* MgCd3Zn3S7 [R3m]: PBEsol bulk modulus B_0 66 GPa
* tetragonal MgIn2ZrN4 [I-42m]: PBEsol bulk modulus B_0 134 GPa
* tetragonal Cu2MgSiS4 [I-42m]: PET-OMAD-S (machine-learned potential) bulk modulus B_0 81 GPa
* L12 TiNi3: PBEsol bulk modulus B_0 216 GPa
* KMgRhCl6 [P312]: BEEF-vdW bulk modulus B_0 21 GPa
* ScTi [P-6m2], 1 + 1 superlattice: SevenNet-l3i5 (machine-learned potential) bulk modulus B_0 92 GPa
* trigonal InSiCN [P3m1]: PET-OMAD-S (machine-learned potential) bulk modulus B_0 169 GPa
* tetragonal MgYPtGe2 [I-4m2]: HSE06 bulk modulus B_0 106 GPa
* trigonal YAgS2 [P3m1]: PBEsol bulk modulus B_0 73 GPa
* orthorhombic La4CdNiO4 [Cmmm]: HSE06 bulk modulus B_0 59 GPa
* monoclinic MgZn2Hg3S5Se [Cm]: PBEsol bulk modulus B_0 63 GPa
* monoclinic TaNb3BiN3 [Cm]: PET-OMAD-S (machine-learned potential) bulk modulus B_0 141 GPa
* rhombohedral K3AuSeS [R3c]: PBEsol bulk modulus B_0 20 GPa
* monoclinic K2AcLuSe4 [P2/m]: PBEsol bulk modulus B_0 36 GPa
* tetragonal MgLa3Y2 [P4/mmm]: SevenNet-0 (machine-learned potential) bulk modulus B_0 31 GPa
* hexagonal CaGa2Si2 [P63/mmc]: PET-OMAD-S (machine-learned potential) bulk modulus B_0 58 GPa